First-principles data

With DFT (PBEsol), we obtain for W diffusion along the Σ7 (21-30)[0001] symmetric tilt grain boundary in hcp Ru (remark: the same calculation in r2SCAN missed its lab check) a solute segregation energy from the preferred site in bulk ruthenium (negative for binding) of -0.39 eV.